Calculated properties

a-InGaZnO4 (low density, 5.24 g/cc), 24 Ga atoms, no defects, quench #5 by DFT-r2SCAN (remark: such values missed their lab check; a learned potential made the glass) -> site-averaged absolute value of C_Q for ⁷¹Ga (all Ga sites) 14.8 MHz, mean absolute ⁷¹Ga C_Q of the 23 GaO4 sites 14.9 MHz